Within r²SCAN+rVV10, HfCs2F6 (P-3m1) (remark: without LO-TO splitting) is found to have a highest-frequency Γ mode without LO–TO splitting of 586 1/cm.
Within r²SCAN with spin-orbit coupling, YOI (P4/nmm) is found to have a valence-band-edge spin splitting calculated with r²SCAN of 0.000 meV, a Rashba parameter at the VBM (r2SCAN) of 0.00 eV Å, a r2SCAN spin splitting at the conduction band minimum of 0.000 meV, a Rashba parameter at the conduction band minimum (r2SCAN) of 0.00 eV Å and a valence-band-edge valley splitting calculated with r²SCAN of 0.000 meV.
AlTiAu2 (Fm-3m) was studied in DFT-r2SCAN, where its net spin moment equals 0.00 Bohr magnetons per atom.
Within DFT-r2SCAN, Heusler AlZrNi2 is found to have a formation enthalpy of -0.61 eV per atom.
ScOI (P4/nmm) was studied in r²SCAN+D4, averaged at 300 K, where its mean hole effective mass m_h* equals 0.59 m₀.
WH2 (Fm-3m) was studied in DFT-r2SCAN, where its incompressibility equals 248 GPa.
GaTl3F6 (Fm-3m) was studied in DFT-r2SCAN, where its net spin moment equals 0.00 Bohr magnetons per atom.
Within PBEsol, Reuss's bound at 300 K, Heusler AlHfNi2 (Fm-3m) is found to have a PBEsol-calculated K_Reuss at 300 K of 167 GPa.
Hg2MgCe (Fm-3m) was studied in DFT-r2SCAN (remark: the magnetic order is undecided), where its net spin moment equals 0.26 Bohr magnetons per atom.
KSbSe2 (R-3m) was studied in r²SCAN+rVV10, where its effective hole mass m_h* along the direction of largest mass equals 13.17 m₀, its separation ΔE between the top valence band and the next lower band at the hole band edge equals 1.25 eV, its minimum energy separation to the next conduction band for states near the CBM equals 1.16 eV, its smallest separation ΔE_min to the next band for near-edge hole states equals 0.90 eV and its largest effective mass of either carrier type along any direction equals 13.17 m₀.
gamma-AlTi was studied in DFT-r2SCAN, where its volume per atom equals 16.1 Å3/atom.
ThRhSb (F-43m) was studied in r²SCAN+rVV10, harmonic, where its phonon cutoff frequency from r2SCAN equals 168 1/cm, its wavenumber of the largest imaginary mode at the r²SCAN level (written as negative, 0 if absent) equals 0 1/cm, its lowest Γ-point optical phonon frequency (r2SCAN, negative if imaginary) equals 121 1/cm, its centroid of the Sb-projected phonon DOS calculated with r2SCAN equals 129 1/cm and its r2SCAN+vdW rms vibrational amplitude of Sb per Cartesian direction at 298 K equals 0.074 Å.